NaBNH$_{5}$ in Pbca, no. 61 by r²SCAN+rVV10 -> formation energy from the elements -0.4 eV/atom
Mo$_{6}$Se$_{7}$ in P1, no. 1 by r2SCAN -> crystal density 5.99 g/cc, energy above the convex hull of competing phases 164 meV atom⁻¹, energy of cohesion 4.40 eV/atom
Cs11Sb3O13 in P1 by HSE06 -> computed energy gap 2.1 eV
Ta$_{9}$Si$_{2}$B$_{9}$ in Cmmm, no. 65 by r2SCAN -> mean atomic volume 12 Å^3/atom
AlOF in Pnma, no. 62, (001) surface plane by r²SCAN+rVV10 -> ionisation energy I at the semilocal level 8.79 eV, electron affinity (semilocal DFT) 2.65 eV
AlCaBO$_{4}$ in I-4, no. 82 by r2SCAN -> computed energy gap 5.9 eV
Ga$_{3}$Ni$_{2}$ in P-3m1, no. 164 by the RPA on formation and cohesion (on r²SCAN's orbitals) -> ΔE$_{f}$^RPA -0.42 eV/atom, E$_{coh}$ (RPA) 3.76 eV/atom
Sm5ZrN6 in P63/mmc by r2SCAN -> crystal density 8.37 g/cc, energy above the convex hull of competing phases 75 meV atom⁻¹, DOS at the Fermi level 0.12 per eV per atom
Ti$_{2}$La$_{2}$O$_{7}$ in Cmc2$_{1}$, no. 36 by r²SCAN+U -> shear modulus 73 GPa, elastic modulus (E) 188 GPa
AlInCs$_{2}$F$_{6}$ in Fm-3m, no. 225 by HSEsol -> formation energy from the elements -3.0 eV/atom
RbCsC$_{2}$O$_{4}$ in P2$_{1}$/c, no. 14 by r²SCAN+rVV10 -> mean atomic volume 18 Å^3/atom
LiCu3I4 in Pnma, interstitial H by the study of a defect (r²SCAN, against HSE06's band edges) -> energy of formation of the defect with the Fermi energy at the gap centre, in the growth limit that favours it 1.23 eV
Be$_{12}$Zn$_{4}$PoSe$_{15}$ in Cm, no. 8 by r²SCANh -> computed band gap including spin-orbit coupling 2.47 eV, crystal density 4.83 g/cc, energy above the convex hull of competing phases 56 meV atom⁻¹
VFeO$_{4}$ in P-1, no. 2 by r²SCANh -> computed minimum direct band gap 3.19 eV, crystal density 3.08 g/cc, energy above the convex hull of competing phases 16 meV atom⁻¹; vs experiment: VFeO4 (phase I, P-1): band gap = 2.1 eV; VFeO4 (phase not stated): density = 3.65 g/cm³ (crystalline phase)
Bi$_{3}$Na$_{3}$Se$_{4}$S$_{2}$ in P-3m1, no. 164, neutral bismuth vacancy, Bi-rich chemical potentials by r²SCAN+rVV10 -> defect formation enthalpy ΔH$_{f}$ 3.8 eV
Al$_{4}$Co$_{3}$Li$_{2}$ in I4/mmm, no. 139 by r2SCAN -> crystal density 4.23 g/cc, energy above the convex hull of competing phases 31 meV atom⁻¹, energy of cohesion 3.91 eV/atom, DOS at the Fermi level 0.29 per eV per atom